DFT results

- gas-phase reaction Sn(nPr)4 → SnH(nPr)3 + propene: ωB97M(2)//PBE0-D3(BJ) (remark: not checked against measurements) enthalpy of activation at 298 K (one step) 305.7 kJ mol⁻¹
- 2H-WS2, Sb incorporated on the S sublattice: DD-RSH-CAM (remark: this method missed its lab check) upper limit of the stable charge-state range 0.00 e, lowest stable defect charge state -1 e
- bare AlN(10-10) surface, surface Al atom (bonded to 3 N, and to O of the adsorbate; level with the adsorbate-free surface's top heavy atom) beside intact adsorbed HCOOH, 1.08 nm⁻² coverage: r2SCAN+rVV10 (remark: at best metastable, as a reacted form is lower) minimum Al–N bond length 1.86 angstrom, largest bond length d(Al–N) 1.92 angstrom, substrate–adsorbate bond distance d(Al–O) 1.76 angstrom
- 4H-SiC (P63mc), F–vacancy defect pair (F_C–V_C), 4H, q = -1, C site (4 × Si at 1.89 Å): r2SCAN (remark: such values missed their lab check; the frozen core may make Si's shifts 10 to 20% too large) initial-state Si 2p BE shift vs. pristine bulk (one atom, 1.0 Å from defect center) -0.85 eV, initial-state Si 2p BE shift vs. pristine bulk (one atom, 2.5 Å from defect center) -0.22 eV, average initial-state Si 2p core-level shift (CLS, binding-energy scale) from pristine bulk for 2 atoms in the shell 2.6 Å from the defect center, lower in value of the shell's 2 environments -0.79 eV, initial-state Si 2p core-level shift (CLS, binding-energy scale) from pristine bulk for one atom in the shell 2.6 Å from the defect center, higher in value of the shell's 2 site classes -0.34 eV, initial-state Si 2p BE shift vs. pristine bulk (one atom, 3.1 Å from defect center) -0.57 eV, initial-state Si 2p BE shift vs. pristine bulk (one atom, 3.2 Å from defect center) -0.27 eV
- aminated m-HfO2(001) surface with bridging NH2 and bridging OH coverages of 3.8 and 3.8 nm⁻², respectively, Hf atom (in C6H18HfN3; bonded to 3 N, and to N and 2 O of the surface) of the adsorbed product of the step N-H* + Hf(NMe2)4 → N-Hf(NMe2)3* + HNMe2, 0.95 nm⁻² coverage: PBEsol ΔSCF on r2SCAN+rVV10 geometries (remark: not checked against measurements; the surface is metastable, as it has a lower form; the product may have lower forms; less sure for a transition metal in a compound) Hf 4f7/2 binding energy shift relative to Hf bonded to 4 N in gas-phase Hf(NMe2)4 -0.40 eV
- electron-induced heterolytic dissociation GeCl3(NH2) → GeCl3⁻ + NH2⁺ in the gas phase: PBE0-D3(BJ)//ωB97X-D3(BJ) (remark: not checked against measurements) thermochemical threshold Eth(0 K) 10.77 eV
- glassy InGaZnO4, In atom (neighbours O at 2.04, 2.09, 2.12 and 2.23 Å; nearest metal Ga at 2.95 Å; 2.37 Å from the defect) at an O vacancy (charge +1; the missing O was bonded to 1 In, 1 Ga and 1 Zn; nearest metals Ga at 1.7 Å, Zn at 2.1 Å, In at 2.4 Å, Zn at 3.0 Å and Ga at 3.5 Å): HSE06 on r2SCAN geometries (remark: not checked against measurements; a learned potential made the glass; this method's Ga and In couplings were 30 to 70% too small in two measured radicals; the isotropic part lacks core polarization; this form is never the stable one in HSE06) ¹¹⁵In isotropic hyperfine coupling constant 193 MHz, smallest-magnitude principal value of the ¹¹⁵In hyperfine tensor 176 MHz, middle eigenvalue of the In-115 hyperfine matrix (ordered by magnitude) 180 MHz, ¹¹⁵In A-tensor principal value (largest by absolute value) 224 MHz
- α-GaN, Mg–vacancy defect pair (Mg_Ga–V_Ga), charge -1, spin 3/2, about C1 symmetry, nucleus: Ga with 4 N at 1.89 to 1.97 Å, 1.89 Å from the atom with the most spin: PBEsol on HSE06 geometries (remark: the isotropic part lacks core polarization) gallium-69 contact hyperfine constant -32.8 MHz, ⁶⁹Ga anisotropic hyperfine parameter b (A∥ = a + 2b) 0.47 MHz
- Sn(NMe2)4 adsorbed on Si(100)-(2×1), with one Cl on each dimer atom, coverage 0.85 per nm², reacted: split into SnC4H12N2Cl2 (with Cl2 from the surface, unbound) and 2 × C2H6N (on Si), 2 Sn-N bonds opened: RPBE-D3//r2SCAN+rVV10 (remark: not checked against measurements; other products may be lower) adsorption energy of the reacted state relative to the gas-phase molecule (negative if exothermic) -0.14 eV
- reaction TiCpN* + H* → TiN* + CpH* on N/Ti-terminated TiN(100): RPBE//rev-vdW-DF2 (remark: this method puts whole depositions too far uphill) reaction energy E_rxn, non-interacting separate adsorbates 1.98 eV
- amorphous phase of In-Ga-Zn-O with 3:1:1 cation stoichiometry, O atom (bonded to 3 In and 1 Ga at 1.91 to 2.62 Å), pristine, quenched model 1: r2SCAN (remark: such values missed their lab check; a learned potential made the glass) nuclear quadrupole coupling constant C_Q of ¹⁷O 3.85 MHz, ηQ 0.87
- Hf_In + H near the interface of amorphous Al2O3 on amorphous In3GaZn2O8, distance from interface 1 into the amorphous In3GaZn2O8: 2.4 Å: HSE06 (remark: one site in one model; not checked against measurements) H dissociation energy to interstitial H 5.3 Å into a-In3GaZn2O8, EF at the VBM of a-In3GaZn2O8 -0.55 eV, binding energy (positive if bound) relative to interstitial H 5.3 Å into the amorphous In3GaZn2O8, Fermi level at mid-gap of amorphous In3GaZn2O8 -0.55 eV, binding energy (positive if bound) relative to interstitial H 5.3 Å into the amorphous In3GaZn2O8, Fermi level at the CBM of amorphous In3GaZn2O8 -0.55 eV
- MgAl2O4 spinel (Fd-3m), Cu on Al's site: r2SCAN with HSE06 band edges (remark: less sure for a partly filled d or f shell; the host's gap may be too narrow; this method missed its lab check) (+/0) defect level above the top of the valence band 1.19 eV, donor ionization energy (+/0) 5.99 eV, acceptor ionization energy (0/-) 3.46 eV, (0/-) defect level below the bottom of the conduction band 3.72 eV, (-/2-) defect level above the top of the valence band 5.55 eV, (-/2-) defect level below the bottom of the conduction band 1.63 eV
- Hf–O scission reaction between HF and a water-solvated hafnium silicate cluster (Hf(OH)3-OSi(OH)3), 3 added explicit waters, c(etchant) = 1 mol/L, via initial addition of the new group to the metal: ωB97M-V/SMD//B3LYP-D4 (remark: this method missed its lab check; the change with temperature is unreliable; the metal has fewer neighbors than in many solids, so may react far more easily than its film; the metal may hold too few waters; ωB97M-V's barriers on metals are below measured ones; forms with a further bridge, which can be much lower, were left out) ΔG‡(80 °C, largest rise from reactants or any earlier minimum) 65.1 kJ mol⁻¹, log₁₀(k_TST/s⁻¹) per bond (80 °C, [etchant] = 1 M) 3.2
- the gas-phase dissociation YF3⁻ → YF2⁻ + F: ωB97M-V//ωB97X-D3(BJ) (remark: not checked against measurements) dissociation energy (T = 0 K) 6.43 eV
- gas-phase reaction Ga(OEt)3 + NH3 → Ga(NH2)(OEt)2 + EtOH: transition-state theory on ωB97M-V//PBE0-D3(BJ) (remark: not checked against measurements; the saddle lies below the separated products; the reactants first form a complex; the barrier from the reactants' complex may be much higher) log10 k_eff (s⁻¹) per molecule at 100 Pa co-reactant pressure and 200 °C 4.7, log10 k_eff (s⁻¹) per molecule at 100 Pa co-reactant pressure and 300 °C 4.3, log10 k_eff (s⁻¹) per molecule at 100 Pa co-reactant pressure and 400 °C 4.1
- *SiBr3I → *SiBr3 + *I on TaSi2(10-12) (Si-terminated): harmonic transition-state theory on r2SCAN+rVV10//rev-vdW-DF2 (remark: the same calculation in rev-vdW-DF2 missed its lab check on barriers; the surface itself rearranges) log10 of the backward rate constant in site⁻¹ s⁻¹ at 300 °C and unit coverages -3.3
- e + TaOBr2 → Br + TaOBr+ + 2e (dissociative ionization, gas phase): CCSD(T)//ωB97X-D3(BJ) (remark: not checked against measurements) thermochemical threshold Eth(0 K) 12.38 eV
- diamond-cubic Ge (Fd-3m), vacancy, at the measured lattice, charge -2, spin 1, about C3v symmetry, nucleus: Ge with 4 Ge at 2.46 to 2.52 Å, 4.44 Å from the atom with the most spin, mean of 3 alike: HSE06 (remark: the ground state is unsure; probably depends on the cell's size; sensitive to the k-mesh) spin density integrated over the atom's Voronoi cell 0.018 electrons, s-projected spin magnetization within the atom's PAW sphere 0.002 electrons, Np↑ − Np↓ in the atom's PAW sphere 0.010 electrons
- cubic diamond (C), N–Si defect pair (N_C–Si_C), ground-state configuration in each charge state: HSE06 minimum principal component of the elastic dipole tensor, charge state +1, Fermi level at the valence band maximum (positive for expansion) 22.2 eV, intermediate principal component of the defect elastic dipole in charge state +1, Fermi energy at the valence-band maximum, positive for a defect that expands the host 25.2 eV, P1 in the +1 charge state for EF = Ev (elastic dipole principal values ordered P1 ≥ P2 ≥ P3, positive for dilatation of the crystal) 25.2 eV
- isolated system of one neutral tantalum atom and one neutral thallium atom, lowest state found, referenced to the free atoms: scalar-relativistic r2SCAN (remark: not checked against measurements) pair interaction energy at an interatomic distance of 0.45 Å 7791.6 eV, pair interaction energy at an interatomic distance of 0.5 Å 5448.0 eV, pair interaction energy at an interatomic distance of 0.6 Å 2788.2 eV, pair interaction energy at an interatomic distance of 0.7 Å 1544.1 eV, pair interaction energy at an interatomic distance of 0.8 Å 894.3 eV, pair interaction energy at an interatomic distance of 0.9 Å 536.5 eV
- CuInP2S6-type monolayer of CuInP2Se6 in its polar form, the polar form is taken with its dipole pointing up, doped by two symmetric gates, carriers at 300 K, atoms held fixed, steps are vacuum above minus below, each extrapolated to the plane midway between the outermost atoms: PBEsol with spin-orbit coupling (remark: not checked against measurements) Δφ (10×10¹³ holes/cm²) 347.8 mV, Δφ (3×10¹³ holes/cm²) 340.2 mV, Δφ (1×10¹³ holes/cm²) 325.1 mV, ΔV (undoped) 314.5 mV, potential step at an electron density of 1×10¹³ cm⁻² 311.8 mV, potential step at an electron density of 3×10¹³ cm⁻² 308.0 mV
- amorphous phase of In-Ga-Zn-O with 1:1:2 cation stoichiometry, O atom (bonded to 1 In, 1 Ga and 1 Zn; 3.93 Å from the defect) at interstitial H (charge -1; as a hydroxyl; nearest metals Zn at 2.6 Å, Zn at 2.6 Å, Ga at 2.6 Å, Ga at 2.6 Å and In at 2.9 Å): HSE06 on r2SCAN geometries (remark: such values missed their lab check; a learned potential made the glass; metals trap two of the electrons, and in HSE06 such forms are almost never as stable as charge +1; includes a lasting rearrangement of the glass; the sign means little, as η is near 1) nuclear quadrupole coupling constant C_Q of ¹⁷O -3.77 MHz
- ordered Hf0.5Zr0.5O2 (Pc), Fe incorporated on the Hf sublattice, polar orthorhombic phase, Hf and Zr in alternate (001) planes, charge 0, spin 3, about C1 symmetry, nucleus: Zr with 7 O at 2.02 to 2.29 Å, 3.69 Å from the atom with the most spin: PBEsol on HSE06 geometries (remark: hardly checked against measurements for such a metal; a lower, rearranged state exists; not a gapped ground state in this method; the isotropic part lacks core polarization) b(⁹¹Zr) (axial hf coupling, A∥ = a + 2b) -0.35 MHz
- lone Mo adatom on the Bi-alloyed Ru(0001) surface, with Bi in 25% of top-layer sites: PBEsol (remark: the adatom is metastable, as it's lower once it enters or rearranges the surface; the clean slab's structure differs between functionals; the added element's arrangement is assumed) place-exchange energy with a surface atom -2.599 eV
- CH3CH2OH + F → CH3CH2O + HF reaction with all species adsorbed on Ir(111): rev-vdW-DF2 stretched O-H bond length in the TS geometry (bond breaking) 2.37 angstrom, H···F distance in the TS geometry (bond making) 0.94 angstrom, absolute value of the transition-state imaginary frequency, frozen slab 180 cm-1, net charge on the adsorbate at the saddle point (Bader partitioning) -0.39 e, ΔZPE‡ (forward) -0.09 eV
- the reaction Rh(C2H4)2(Cp)* → Rh(C2H4)2* + (Cp)* on Rh(111): RPBE//rev-vdW-DF2 (remark: this method puts whole depositions too far uphill) reaction energy E_rxn, non-interacting separate adsorbates -1.26 eV
- unsupported slab model of β-Ga2O3(010) built from 7 cation layers of the C2/m crystal, indexing cell: 12.2 × 3.0 × 5.8 Å, adsorbates: none: r2SCAN+rVV10 (remark: not checked against measurements; it may have no barrier to the lower form; only metastable) mean M–(μ_2-O) bond distance on the face with the higher vacuum energy level 1.79 angstrom, average Bader charge of 2-fold cation-coordinated oxygen at the higher-vacuum-level surface -1.23 e, mean M–(μ_3-O) bond distance on the face with the higher vacuum energy level 1.93 angstrom, average Bader charge of 3-fold cation-coordinated oxygen at the higher-vacuum-level surface -1.26 e
- one tin atom replacing a host atom 1.9 Å beneath the (0001) face of ferromagnetic cobalt: rev-vdW-DF2 (remark: this method missed its lab check on pure metals) substitution energy (Sn taken from solid α-Sn, Co returned to ferromagnetic solid Co) 0.98 eV, energy of segregation from the corresponding site 4.0 Å deep to this site (negative if favorable) 0.19 eV
- SrPd5 (P6/mmm): r2SCAN + spin-orbit coupling (remark: not checked against measurements) G/A (ballistic) across (0001) 0.826 ×10¹⁵ S/m², G/A (ballistic) across (10-10) 0.566 ×10¹⁵ S/m², G/A (ballistic) across (11-20) 0.575 ×10¹⁵ S/m², G/A (ballistic) across (10-11) 0.792 ×10¹⁵ S/m², ballistic conductance per area, mean over all planes 0.712 ×10¹⁵ S/m²
- cyclo[C(CH2CH3)(SiI)CHCHCHCH](a) → cyclo[C(CH2CH3)(Si)CHCHCHCH](a) + I(a) step on a CoSi2(111) slab with Si termination: harmonic transition-state theory on rev-vdW-DF2 (remark: this method missed its lab check on barriers; the saddle has no imaginary mode on a rigid slab; an earlier saddle may be higher) log₁₀ of the forward rate constant kf (s⁻¹) at 200 °C 10.0, log₁₀ of the forward rate constant kf (s⁻¹) at 300 °C 10.7, log₁₀ of the forward rate constant kf (s⁻¹) at 400 °C 11.3, log10 of the backward rate constant in site⁻¹ s⁻¹ at 300 °C and unit coverages 5.9
- methyl-terminated amorphous SiO2 with residual OH (2.8 Si-CH3 and 1.4 OH per nm²), a model of SiOCH, reaction CoCp(CO)2 → Co(C5H5)(CO)* + CO (CoCp(CO)2 = dicarbonyl(cyclopentadienyl)cobalt), cell footprint 1.45 nm², gas pressure set to 10 Pa: transition-state theory on optB88-vdW//r2SCAN+rVV10 (remark: r2SCAN+rVV10 missed its lab check on sticking probabilities; one patch of a glass that a learned potential made; the slab may have a lower form; with estimated vibrations) log k (base 10, k in s⁻¹) for the surface reaction from the adsorbed state at 250 °C -5.3